titanium aluminum nitride (TiAlN2) in #141, diffusion of the Zn_N-V_N complex, an ordered alloy by optB86b-vdW on r²SCAN geometries (remark: the same calculation in r2SCAN missed its lab check; diffusion in real samples may be far faster) → activation energy of diffusion with equilibrium vacancies, referenced to N2 6.44 eV
Mo in #229, Ni diffusion via vacancies, on Mo's site, paired with a vacancy of Mo by RPBE on r²SCAN geometries (remark: the same calculation in r2SCAN missed its lab check on differences between solutes) → intrinsic diffusion activation energy (equilibrium vacancies) 3.60 eV, activation energy of diffusion at a fixed vacancy concentration 0.81 eV
intermetallic NiAl in #221, Ta diffusion via vacancies, on Ni's site, paired with a vacancy of Ni, rich limits set by the pure elements or spontaneous vacancies, ignoring other compounds by r2SCAN (remark: this method missed its lab check; an upper bound; diffusion in real samples may be far faster) → activation energy of diffusion with equilibrium vacancies, Ni-rich 3.71 eV, activation energy of diffusion with equilibrium vacancies, Al-rich 2.65 eV
titanium aluminum carbide (Ti2AlC) in #194, V_Al migration, self-diffusion by r2SCAN (remark: this method missed its lab check; diffusion in real samples may be far faster) → activation energy for diffusion including the vacancy formation energy relative to bulk aluminum 3.91 eV
tungsten silicide (WSi2) in #139, V_Si migration, self-diffusion, rich limits set by the pure elements or spontaneous vacancies, ignoring other compounds by optB86b-vdW on r²SCAN geometries (remark: the same calculation in r2SCAN missed its lab check; may not be converged with the cell's size; diffusion in real samples may be far faster) → activation energy of diffusion with equilibrium vacancies, W-rich 2.09 eV, activation energy of diffusion with equilibrium vacancies, Si-rich 2.55 eV
Hf in #194, W diffusion via vacancies, on Hf's site, paired with a vacancy of Hf by optB86b-vdW on r²SCAN geometries (remark: the same calculation in r2SCAN missed its lab check on differences between solutes) → intrinsic diffusion activation energy (equilibrium vacancies) 3.02 eV, activation energy of diffusion at a fixed vacancy concentration 0.69 eV
niobium nitride (NbN) in #187, Al diffusion via vacancies, on N's site, paired with a vacancy of N, rich limits set by the pure elements or spontaneous vacancies, ignoring other compounds by r2SCAN (remark: this method missed its lab check; an upper bound; diffusion in real samples may be far faster) → activation energy of diffusion with equilibrium vacancies, Nb-rich 4.91 eV, activation energy of diffusion with equilibrium vacancies, N-rich 7.57 eV
intermetallic Al3Sc in #221, Ag diffusion via vacancies, on Al's site, paired with a vacancy of Al, rich limits set by the pure elements or spontaneous vacancies, ignoring other compounds by r2SCAN (remark: this method missed its lab check; diffusion in real samples may be far faster) → activation energy of diffusion with equilibrium vacancies, Al-rich 2.68 eV, activation energy of diffusion with equilibrium vacancies, Sc-rich 2.03 eV
zirconium nitride (ZrN) in #225, Cu diffusion via vacancies, on N's site, paired with a vacancy of N, rich limits set by the pure elements or spontaneous vacancies, ignoring other compounds by r2SCAN (remark: this method missed its lab check; diffusion in real samples may be far faster) → activation energy of diffusion with equilibrium vacancies, Zr-rich 3.01 eV, activation energy of diffusion with equilibrium vacancies, N-rich 5.23 eV
molybdenum nitride (Mo2N) in #141, Cu diffusion via vacancies, on Mo's site, paired with a vacancy of Mo, rich limits set by the pure elements or spontaneous vacancies, ignoring other compounds by optB86b-vdW on r²SCAN geometries (remark: the same calculation in r2SCAN missed its lab check; the host's order may not be its lowest; the perfect host can distort, which makes this less sure; may not be converged with the cell's size; diffusion in real samples may be far faster) → activation energy of diffusion with equilibrium vacancies, Mo-rich 3.16 eV, activation energy of diffusion with equilibrium vacancies, N-rich 2.91 eV
TaN in P-6m2, Co migration by the vacancy mechanism, on N's site, paired with a vacancy of N, rich limits set by the pure elements or spontaneous vacancies, ignoring other compounds by r2SCAN (remark: this method missed its lab check; a lower path may be missing; diffusion in real samples may be far faster) → activation energy of diffusion with equilibrium vacancies, Ta-rich 4.81 eV, activation energy of diffusion with equilibrium vacancies, N-rich 7.46 eV
nickel silicide (NiSi) in #62, Ru diffusion via vacancies, on Ni's site, paired with a vacancy of Ni, axes b < a < c, rich limits set by the pure elements or spontaneous vacancies, ignoring other compounds by r2SCAN (remark: this method missed its lab check; diffusion in real samples may be far faster) → activation energy of diffusion with equilibrium vacancies, Ni-rich 4.93 eV, activation energy of diffusion with equilibrium vacancies, Si-rich 3.98 eV
tantalum silicide (TaSi2) in #180, Ru diffusion via vacancies, on Ta's site, paired with a vacancy of Ta, rich limits set by the pure elements or spontaneous vacancies, ignoring other compounds by RPBE on r²SCAN geometries (remark: the same calculation in r2SCAN missed its lab check; an upper bound; diffusion in real samples may be far faster) → activation energy of diffusion with equilibrium vacancies, Ta-rich 8.25 eV, activation energy of diffusion with equilibrium vacancies, Si-rich 6.92 eV
Ru in P63/mmc, Li migration by the vacancy mechanism, on Ru's site, paired with a vacancy of Ru by r2SCAN (remark: this method missed its lab check on differences between solutes) → intrinsic diffusion activation energy (equilibrium vacancies) 4.56 eV, activation energy of diffusion at a fixed vacancy concentration 1.74 eV
W in #229, Al diffusion via vacancies, on W's site, paired with a vacancy of W by r2SCAN (remark: this method missed its lab check on differences between solutes) → intrinsic diffusion activation energy (equilibrium vacancies) 5.49 eV, activation energy of diffusion at a fixed vacancy concentration 1.88 eV
RuAl in Pm-3m, Mg migration by the vacancy mechanism, on Al's site, paired with a vacancy of Al, rich limits set by the pure elements or spontaneous vacancies, ignoring other compounds by PBEsol on r²SCAN geometries (remark: the same calculation in r2SCAN missed its lab check; a structure wasn't relaxed in its final electronic state; an upper bound; the vacancy wasn't relaxed in its final electronic state; diffusion in real samples may be far faster) → activation energy of diffusion with equilibrium vacancies, Ru-rich 5.70 eV, activation energy of diffusion with equilibrium vacancies, Al-rich 6.96 eV
TiAl3 in I4/mmm, La migration by the vacancy mechanism, on Al's site, paired with a vacancy of Al, rich limits set by the pure elements or spontaneous vacancies, ignoring other compounds by optB86b-vdW on r²SCAN geometries (remark: the same calculation in r2SCAN missed its lab check; diffusion in real samples may be far faster) → activation energy of diffusion with equilibrium vacancies, Ti-rich 2.56 eV, activation energy of diffusion with equilibrium vacancies, Al-rich 3.10 eV
Nb2N in P-31m, Nb migration by the vacancy mechanism, self-diffusion, rich limits set by the pure elements or spontaneous vacancies, ignoring other compounds by RPBE on r²SCAN geometries (remark: the same calculation in r2SCAN missed its lab check; diffusion in real samples may be far faster) → activation energy of diffusion with equilibrium vacancies, Nb-rich 5.66 eV, activation energy of diffusion with equilibrium vacancies, N-rich 4.44 eV
Re in #194, Si diffusion via vacancies, on Re's site, paired with a vacancy of Re by r2SCAN (remark: this method missed its lab check on differences between solutes) → intrinsic diffusion activation energy (equilibrium vacancies) 4.52 eV, activation energy of diffusion at a fixed vacancy concentration 1.27 eV
TiN in Fm-3m, Ni migration by the vacancy mechanism, on N's site, paired with a vacancy of N, rich limits set by the pure elements or spontaneous vacancies, ignoring other compounds by RPBE on r²SCAN geometries (remark: the same calculation in r2SCAN missed its lab check; diffusion in real samples may be far faster) → activation energy of diffusion with equilibrium vacancies, Ti-rich 2.42 eV, activation energy of diffusion with equilibrium vacancies, N-rich 4.19 eV
titanium silicide (TiSi2) in #70, Al diffusion via vacancies, on Si's site, paired with a vacancy of Si, axes a < b < c, rich limits set by the pure elements or spontaneous vacancies, ignoring other compounds by optB86b-vdW on r²SCAN geometries (remark: the same calculation in r2SCAN missed its lab check; diffusion in real samples may be far faster) → activation energy of diffusion with equilibrium vacancies, Ti-rich 2.36 eV, activation energy of diffusion with equilibrium vacancies, Si-rich 3.18 eV
Rh in #225, Ir diffusion via vacancies, on Rh's site, paired with a vacancy of Rh by RPBE on r²SCAN geometries (remark: the same calculation in r2SCAN missed its lab check on differences between solutes) → intrinsic diffusion activation energy (equilibrium vacancies) 3.83 eV, activation energy of diffusion at a fixed vacancy concentration 2.07 eV
molybdenum carbide (MoC) in #187, Ru diffusion via vacancies, on Mo's site, paired with a vacancy of Mo, rich limits set by the pure elements or spontaneous vacancies, ignoring other compounds by RPBE on r²SCAN geometries (remark: the same calculation in r2SCAN missed its lab check; diffusion in real samples may be far faster) → activation energy of diffusion with equilibrium vacancies, Mo-rich 8.54 eV, activation energy of diffusion with equilibrium vacancies, C-rich 8.17 eV
hafnium nitride (HfN) in #225, Pt diffusion via vacancies, on N's site, paired with a vacancy of N, rich limits set by the pure elements or spontaneous vacancies, ignoring other compounds by optB86b-vdW on r²SCAN geometries (remark: the same calculation in r2SCAN missed its lab check; diffusion in real samples may be far faster) → activation energy of diffusion with equilibrium vacancies, Hf-rich 3.32 eV, activation energy of diffusion with equilibrium vacancies, N-rich 4.97 eV